Calculated properties

HNEtMe adsorbed on bare Ru(0001) (molecular adsorbate, areal density 0.99 nm⁻²) was studied in r²SCAN+rVV10, where its min. d(N–Ru), adsorbate N to surface Ru equals 2.24 Å, its largest Δr(C–N) upon adsorption equals 0.031 Å and its largest Δr(C–H) upon adsorption equals 0.012 Å.